formula & space group & system & method & remark & result \\
\hline
monoclinic zirconia & P2₁/c & point defect As_O, on the O site with 3 Zr neighbours at a mean 2.09 Å, net spin 0 μB at charge +7 and 1 μB at charge +6 & DD-r2SCAN & it has rearranged away from the named sites; one charge is never the lowest (negative U); an unsure charge correction & charge-state transition level (6+/7+) referenced to the VBM 2.75 eV; charge-state transition level (6+/7+) under the CBM 3.26 eV \\
bare wurtzite ZnO(101̄0) surface & - & surface Zn atom (bonded to 3 O, and to O of the adsorbate; 0.1 Å above the adsorbate-free surface's top heavy atom) beside intact adsorbed HCOOH, coverage 0.75 per nm² & r2SCAN ΔSCF on r2SCAN+rVV10 geometries & its calibration, in a metal, may not carry over; at best metastable, as a reacted form is lower & E_B(Zn 2p3/2) (adsorbate-free surface E_vac = 0, calibrated to one experimental line) 1026.20 eV \\
bixbyite indium oxide & Ia3̄ & point defect Se_O, net spin 1 μB at charge +3 and 0 μB at charge +2, in a metastable form at charge +2 & DD-r2SCAN & it has rearranged away from the named sites; one charge is never the lowest (negative U); from an extrapolated curve; such barriers missed their lab check, and real ones can be far lower & classical electron capture barrier at charge +3 from the configuration coordinate diagram 0.06 eV \\
α-quartz SiO₂(0001) with 9.7 geminal silanols per nm² after 6.3 OH per nm² were exchanged for F & - & one impact of a neutral 50 eV Ar atom, incident along the normal, on a line that passes 0.42 Å from F at the top and 1.70 Å from H 0.1 Å below the top, slab at 0 K, depths below the host's highest atom, negative above it & r2SCAN molecular dynamics & one trajectory, not a mean & projectile depth in the 0.8 fs snapshot -3.20 Å; projectile depth in the 5 fs snapshot -2.55 Å; projectile depth in the 9.2 fs snapshot -1.90 Å; projectile depth in the 13.5 fs snapshot -1.29 Å; projectile depth in the 16.2 fs snapshot -0.96 Å; projectile depth in the 20.2 fs snapshot -0.62 Å \\
initially bare Si(100), with buckled dimers (p(2×2)), after adding 13.5 F per nm² & - & one impact of a neutral 25 eV Xe atom, incident along the normal, on a line that passes 0.72 Å from F 1.0 Å above the top and 1.81 Å from Si 0.2 Å below the top, slab at 0 K & r2SCAN molecular dynamics & not checked against measurements; one trajectory, not a mean & Xe reflection angle (from the surface normal) 13 degrees; scattering angle θ of reflected xenon (from the direction of incidence) 167 degrees \\
the transition state of the gas-phase oxidative addition RhCp + PH3 → RhH(PH2)Cp & - & triplet path, step 2 of 2 & ωB97X-D3(BJ) & - & absolute frequency of the imaginary mode 113 cm⁻¹; sum of Hirshfeld charges on the atoms of the first reactant 0.09 e; net unpaired spin population on the atoms from the first reactant 1.47 \\
rhombohedral LaAlO3 & R-3c & N on O's site next to N on O's site, charge 0, C1 symmetry, further mode above the host's phonon bands: the only one, largest on an O with 2 Al and 3 La as neighbours & r²SCAN & - & vibrational frequency in the harmonic approximation 794 cm⁻¹ \\
Si vacancy near the SiO₂/Si₀.₇₅Ge₀.₂₅(001) interface (Si₀.₇₅Ge₀.₂₅ strained to Si) & - & 2.2 Å into the Si0.75Ge0.25 from interface 1, at a site bonded to 1 Ge + 3 Si & HSE06 & one site in one model; one charge is only metastable; includes a wider rearrangement of the stack; the carrier is trapped on other atoms nearby; its rebonding leaves an atom further out short of a bond; not converged with the cell's size; this method missed its lab check; includes rebonding & Franck–Condon (vertical) charge transition level, -2 → -1, above the Si₀.₇₅Ge₀.₂₅ valence band edge 0.59 eV; ionic relaxation energy in charge state -1 after a vertical transition from charge state -2 0.43 eV; 1D configuration coordinate offset ΔQ, charge states -1/-2 16.1 amu^½ Å \\
HCl(ads) → Cl(ads) + H(ads) on Mo(321) with 7.2 Cl atoms per nm² preadsorbed & - & 1.11 nm² cell & harmonic transition-state theory on rev-vdW-DF2 & this method missed its lab check on clean surfaces' barriers; the saddle has no imaginary mode on a rigid slab; the saddle is mainly another motion than the bond's breaking & base-10 logarithm of the forward reaction rate constant in s⁻¹ at 200 °C 12.3; base-10 logarithm of the forward reaction rate constant in s⁻¹ at 300 °C 12.2; base-10 logarithm of the forward reaction rate constant in s⁻¹ at 400 °C 12.1; log10 of the backward rate constant in site⁻¹ s⁻¹ at 300 °C and unit coverages -3.8 \\
amorphous Ga₂O₃ (a-Ga₂O₃) & - & O atom (bonded to 3 Ga; 2.52 Å from the defect) at interstitial H (charge -1; as H on metal; nearest metals Ga at 1.6 Å, Ga at 2.3 Å, Ga at 3.0 Å, Ga at 3.1 Å and Ga at 3.2 Å) & r²SCAN & such values missed their lab check; a learned potential made the glass; usually not the lowest form at this charge & ¹⁷O NMR quadrupolar coupling parameter C_Q 6.21 MHz; η_Q 0.28 \\
w-aluminum nitride & - & V_N–Zn_Al, charge +1, spin 1/2, about Cs symmetry, nucleus: Al with 4 N at 1.84 to 1.90 Å, 3.14 Å from the atom with the most spin & HSE06 & the isotropic part lacks core polarization & isotropic ²⁷Al HFCC 7.94 MHz; b(²⁷Al) = (A_∥ − A_iso)/2 0.37 MHz \\
θ-Al2O3 & C2/m & N on O's site next to interstitial H, in its lowest form at each charge & HSE06 & the pair may not be bound; its two charges lie on unlike sites or axes; not checked against measurements & charge-state transition level (2−/0) referenced to the VBM 5.80 eV; pressure coefficient of ε(0/-2) − E_V 19 meV/GPa; pressure derivative of the (0/-2) level depth below the conduction-band minimum 26 meV/GPa \\